DFT results

| formula | symmetry | case | theory | VBM depth below vacuum [eV] |
|---|---|---|---|---|
| orthorhombic GeSiO4 | Cmmm | (100) surface, 6.1 Å film | PBEsol | 8.2 |
| tetragonal ZnCl2 | I-42d | (110) surface, 10.3 Å film | AM05 | 7.5 |